## BAl3N4 (Cm, #8)
PET-OMAD-S (machine-learned potential) results
volume: 9.3 Å³/atom

## InAl3N4 (P3m1, #156)
PET-OMat-S (machine-learned potential) results
volume: 11.9 Å³/atom

## Ga4PAs2Sb (P-42m, #111)
r²SCAN results
volume: 23.5 Å³/atom

## ReW2O9 (P-3m1, #164)
r²SCAN results
volume: 13.6 Å³/atom